Lu2Fe2In [P4/mbm] by DFT-PBE -> lattice constant a 7.021 angstrom, c 3.995 angstrom
Zn4ZrSb2As2 [P4/mmm] by DFT-PBEsol -> lattice constant a 3.935 angstrom, c 12.68 angstrom, crystallographic density Dx 6.310 g/cm^3, ⟨dNN⟩ 2.653 angstrom, shortest bond length from Zn to its first coordination sphere 2.611 angstrom, longest Zn–X distance (X = first-shell neighbor) 2.782 angstrom